First-principles data

r2SCAN+rVV10 gives monoclinic Ni$_{3}$RhTe$_{8}$ (space group C2/m) a 400–700 nm absorption cross section per volume of a sphere in water in the small-particle limit of 19 μm²/μm³ and a 700–1350 nm absorption cross section per volume of a sphere in water in the small-particle limit of 4.3 μm²/μm³.

r²SCAN gives tetragonal MgHf$_{2}$Co$_{3}$ (space group P4/mmm) an electronic density of states N(E$_{F}$) with SO coupling of 0.51 per eV per atom and a cohesive energy per atom with spin-orbit coupling (SOC) of 4.85 eV atom⁻¹.

r²SCAN gives orthorhombic BaPbGeO$_{4}$ (space group P2$_{1}$2$_{1}$2$_{1}$) a formation energy relative to the convex hull of 0.0 meV per atom, an atomization energy per atom of 5.02 eV atom⁻¹, a density ρ of 6.53 g cm⁻³ and a ΔE$_{f}$ with SOC of -2.108 eV atom⁻¹.

r²SCAN predicts that trigonal ordered Sr$_{0.5}$Ca$_{0.5}$AuGe (space group P$\bar{3}$m1) has an Im ε$_{inter}$ at ħω = 3 eV of 3.7 and an Im ε$_{inter}$ at ħω = 5 eV of 6.9.